Computed values

r2SCAN gives tin at the (0001)/(0001) ruthenium–titanium coincidence interface (areal solute density 1/1.01 nm⁻², commensurate 16:13 surface cells, θ = 13.9°, ε(Ti) = 2.2%, 2.2%) (remark: not checked against measurements; an idealized interface, with no sites tried inside the Ti; the conductor would break within itself first) a fracture-surface segregation energy of a solute in Ru, from a bulk substitutional site to the Ru fracture surface, negative if bound of -2.50 eV. r2SCAN predicts that Cr at the coincidence interface of Ru(0001) with Si-terminated 3C-SiC(111) (one solute atom per 0.76 nm², matched at 4:3 surface cells, rotated by 30°, SiC strained by 1.4% and 1.4%) (remark: not checked against measurements; an idealized interface, with no sites tried inside the SiC; includes a transfer of charge that parted faces wouldn't have) has a surface segregation energy E_seg^surf relative to substitution in bulk Ru, solute on the SiC fracture surface (negative if bound) of -0.08 eV. r2SCAN predicts that V solute at the (11-21)[1-100] symmetrical tilt grain boundary in hcp Ru (0.84 nm² per solute atom) (remark: not checked against measurements; the host has moments that may be an artifact) has a solute segregation energy at the fracture surface, lowest-energy site of both surfaces, relative to a substitutional site in bulk Ru (negative means attraction to the surface) of -0.36 eV.